First-principles data

1. CaBe2Ge2 (space group P4/nmm), Hf_Ca center, 1-in-8 replacement: PBEsol (remark: doubtful: it includes the strain energy of another functional's geometry) substitution energy 1.6 eV
2. CdZn2O3 (space group P63mc), Cl_O center (next to 4 Zn), 1-in-18 replacement: PBEsol calculated gap between filled and empty levels 0.000 eV
3. Mg4Ag5Cd (space group P4/mmm), In substituting for Mg (site 1 of 2), 25% In: MS2 density of states within about 0.4 eV of the Fermi level 0.255 states/eV per atom
4. LiPdGa2 (space group Fm-3m), neutral V_Pd center, pure-element reservoirs, 32-atom supercell: SCAN (remark: doubtful: it includes the strain energy of another functional's geometry) formation energy 2.6 eV